At the DFT (r2SCAN) level, the (110) surface of Cu2HgSnSeS3 (space group Cm) shows an E_surf of 0.4 J m-2.
According to DFT (r2SCAN), Sc4ZrN5 (space group I4/m) has a logarithmic moment ω_log of the Eliashberg spectral function at the r2SCAN level of 48.3 meV and a product λ⟨ω²⟩ of EPC constant and mean square phonon frequency of 728 meV².
At the the RPA on formation and cohesion (on r2SCAN's orbitals) level, ZrTa2N4 (space group C2/m) shows a cohesive energy E_coh from ACFDT-RPA of 7.15 eV atom⁻¹.
At the hybrid DFT (HSE06) level, LaSc(BO3)2 (space group R-3) shows a computed band gap of 6.7 eV.
According to DFT (r2SCAN), the (100) surface of Ag2HgSiSe2S2 (space group C2) (remark: may be polar) has an E_surf of 0.8 J m-2.
At the Boltzmann equation in r2SCAN, with Zn's mass set to 200.6 level, Zn3BeSe4 (space group P-43m) (temperature: 300, mass of: Zn, mass: 200.6) shows a share of κ_lat due to interband phonon tunnelling at room temperature (r2SCAN, Boltzmann equation, mass substitution on one element) of 1.16 %, a four-phonon contribution to the total scattering rate of heat-carrying phonons at room temperature with one element's mass modified (BTE, r2SCAN) of 10.7 %, a phonon mean free path at 50% cumulative lattice thermal conductivity at room temperature (BTE, r2SCAN, one element's mass changed) of 169.4 nm, a lattice thermal conductivity along the a axis at room temperature from the Boltzmann transport equation in r2SCAN with the atomic mass of one element changed of 8.02 W/(m·K), a r2SCAN lattice thermal conductivity κ_lat in the b direction at room temperature from the Boltzmann transport equation with one element's mass altered of 8.02 W/(m·K) and a κ_ph ∥ c (300 K, phonon BTE, DFT-r2SCAN, modified mass for one element) of 8.02 W/(m·K).
According to DFT (r2SCAN), the (210) surface of AlTa3O9 (space group Pmc21) has an E_surf of 0.9 J m-2.
According to DFT (r2SCAN), ZnInON (space group Pca2_1) has a lattice contribution to the thermal conductivity at room temperature, maximized over direction (Boltzmann equation, r2SCAN functional) of 27.45 W/(m·K).
According to r2SCAN+U, CuZnW2O8 (space group P1) has a volume of 11 Å³/atom.
According to r2SCAN+U, BaNd2NiO5 (space group Immm) (remark: 4f moments left out) has a maximum local moment m_max of 1.62 μ_B, a μ_0M_s of 0.00 T and a lowest energy among non-FM spin configurations, referenced to FM of -52 meV per magnetic atom.
At the r2SCAN+U level, CaCu3Fe2Sb2O12 (space group Pn-3) (remark: without scattering by spins) shows a lattice thermal conductivity along the a axis at room temperature from the Boltzmann transport equation with r2SCAN+U of 8.25 W/(m·K), a lattice thermal conductivity along the b axis at room temperature (BTE, r2SCAN+U) of 8.25 W/(m·K), a c-axis lattice thermal conductivity at room temperature from the Boltzmann transport equation with r2SCAN+U of 8.25 W/(m·K), a lattice thermal conductivity along the most conductive direction at room temperature (BTE, r2SCAN+U) of 8.25 W/(m·K) and an average lattice thermal conductivity of the isotopically pure crystal at room temperature (BTE, r2SCAN+U) of 8.29 W/(m·K).
According to DFT (r2SCAN), Na4GaAl2Si3O12I (space group Cc) has a formation enthalpy of -2.7 eV atom⁻¹.
In experiments on Sb2S3 (Pnma), the size of the birefringence is 0.22 (stibnite, single crystal, at 656 nm, difference of two measured principal indices) and the refractive index is 4.49 (stibnite, at 589.3 nm, lower of two directional values). At the r2SCAN with independent particles and HSE06's gap, at long wavelengths level, Sb2S3 (space group Pnma) shows an independent-particle birefringence Δn in the long-wavelength limit of 0.541 and a n(0) (IPA) of 3.57.
At the DFT (r2SCAN) level, Ni6ZnSb (space group P-6m2) (remark: the magnetic order is undecided) shows a maximum local moment m_max of 0.32 μ_B, a μ_0M_s of 0.00 T, a magnitude of the spin polarization at the Fermi level of 0.00 % and a lowest energy among non-FM spin configurations, referenced to FM of -4 meV per magnetic atom.
According to DFT (r2SCAN), Ta4MoFe (space group P4/mmm) has a volume of 16 Å³/atom.
According to DFT (r2SCAN), Ni4Sn (space group Imma) has a volume of 12 Å³/atom.